| Formula | Space group | System | Theory | Electronic density of states near the Fermi level (within about 0.4 eV) [states/eV per atom] |
|---|---|---|---|---|
| barium copper sulfide BaCu3S3 | R-3 | P_S, 1 in 12 | PBEsol | 0.618 |
| Sn4S3Se3Te2 | Pm | As_S (site 3 of 3), 1 in 6 | LDA | 0.263 |
| Hf4S4SeTe3 | P3m1 | - | LDA | 0.266 |
| W-Ag compound W3Ag | Pm-3m | V_W^0, 32-atom cell | HSE06 | 0.471 |